DFT results

Y2MnNi3Ge4 [C222, no. 21] was studied in r²SCAN (remark: doubtful: a missing or small moment may come from starting with too little spin, or none), where its B0 equals 131 GPa. Measurements on TiRh (phase not stated) find a band gap of 0 eV (a metal, no gap). Within r²SCAN, TiRh [Cmmm, no. 65] is found to have a computed Eg of 0.00 eV. Within HSE, RbKCd2Sb2 [P-3m1, no. 164] is found to have a computed smallest valence-to-conduction band gap at the same k-point of 0.742 eV. IrSiSe [P21/c, no. 14] was studied in PET-MAD-S 1.6 (machine-learned potential) (remark: without LO-TO splitting), where its top zone-centre optical mode equals 480 cm-1.